Calculated properties

Crystal, Space group, Theory, Energy above hull (E_hull) [meV/atom], Cohesive energy of the solid [eV per atom], Density ρ [g/cm3]
V₂SrO₆, C2/c, r2SCAN meta-GGA, 22, 5.93, 2.98